Cs₂Rb₂Na₈As₃P in Fmm2 / r2SCAN+D3(BJ) (remark: doubtful: it includes the strain energy of another functional's geometry) / E_mix (ref. CsRbNa₄As₂ and CsRbNa₄P₂, both Pmm2): 0.117 meV atom⁻¹